Computed values

HSE03 run on CrPd6Ru (P4/mmm) finished: density of electronic states g(E) within roughly 0.2 eV on either side of the Fermi level = 0.698 states/eV per atom, spin polarization near the Fermi level = 5.28 %, largest local magnetic moment (spin contribution) = 3.680 μ_B
HSE06 run on NbO4Sn (Cmmm) finished: density of electronic states g(E) within roughly 0.2 eV on either side of the Fermi level = 0.087 states/eV per atom